Crystal  Space group  Method  Volume [Å³ per atom]
monoclinic GaInSTe  #6  r2SCAN+D3(BJ)  28